Simulation summary

crystal, system, functional, remark, result
monoclinic HfO2(-111) hydroxylated to 2.3 bridged and 2.3 terminal OH groups/nm², "Hf atom (in C2H7HfO3; bonded to 3 O, and to 2 O of the surface) of the adsorbed product of the step O-Hf(OMe)3* + H2O → O-Hf(OH)(OMe)2* + MeOH (earlier: Hf(OMe)4 monomer binds at O-H and loses OMe as MeOH), coverage = 0.76/nm2", HSE06 ΔSCF on r2SCAN+rVV10 geometries, "its lab check passed, but had no case like this; the product may have lower forms; less sure for a transition metal in a compound", core-level Hf 4f7/2 binding-energy shift (relative to the substrate's own line) 0.16 eV
"amorphous SiO2 after drying, with 1.4 free OH/nm² and exposed, strained Si centers", "Hf atom (in HfI4; bonded to 4 I, and to O of the surface) of reacted HfI4 (inserted into a surface Si-O bond), coverage = 0.69/nm2", r2SCAN ΔSCF on r2SCAN+rVV10 geometries, "not checked against measurements; one small patch, and a learned potential made the glass; the surface is metastable, as it has a lower form; other products may be lower; less sure for a transition metal in a compound", core-level Hf 4f7/2 binding-energy shift (relative to Hf bonded to 4 I in gaseous HfI4) -0.58 eV; initial-state part of the Hf 4f7/2 shift (relative to Hf bonded to 4 I in gaseous HfI4) -0.18 eV; final-state (screening) part of the Hf 4f7/2 shift (relative to Hf bonded to 4 I in gaseous HfI4) -0.40 eV